Formula; Space group; System; Theory; Remark; Substitution energy E_sub [eV]
calcite-type gallium borate; R-3c; Ge at the Ga position (GeGa), 1 out of 8; rVV10; doubtful: it includes the strain energy of another functional's geometry; 2.40
TaWS4; P-3m1; N at the S position (NS) (site 4 of 4), 1 out of 24; vdW-DF-C09; doubtful: it includes the strain energy of another functional's geometry; 1.01
Ta2VC3; C2/m; Ti substituting for Ta, 1 in 10; MACE-MPA-0 (machine-learned potential); -; -0.92
Al2GaP3; P3m1; Pb at the Al position (PbAl) (site 2 of 2), 1 out of 8; PBE; -; 2.62
TaNbWSi6; P2; Ge at the Si position (GeSi) (next to 1 Nb, 9 Si, 1 Ta and 3 W), 1 out of 24; r2SCAN; doubtful: it includes the strain energy of another functional's geometry; 0.58
Si2N2O; Cmc21; Al substituting for Si, 1 in 12; MACE-MPA-0 (machine-learned potential); -; 0.17
In2B2AsP3; Pm; Zn at the In position (ZnIn) (next to 1 As and 3 P), 1 out of 8; PBE+D3(BJ); doubtful: it includes the strain energy of another functional's geometry; -0.85
In2GaP3; P3m1; Mg at the In position (MgIn) (site 2 of 2), 1 out of 8; SevenNet-l3i5 (machine-learned potential); -; -0.50